Calculated properties

* rhombohedral Sc4CuAl7 [R-3m, #166]: r²SCAN density 3.41 g/cm³, energy above competing phases -1 meV/atom, cohesive energy 4.29 eV/atom, states at Fermi level 0.64 per eV per atom
* Cu3Zn2Al3 [R-3m], (10-11) surface: r²SCAN work function 4.52 eV
* Cs2B12H12 [Fm-3]: r²SCAN shear modulus 5 GPa, Young's modulus 13 GPa
* orthorhombic titanium oxynitrate [Fdd2, #43]: HSE06 theoretical least direct gap 4.63 eV, density 2.65 g/cm³, energy above competing phases 87 meV/atom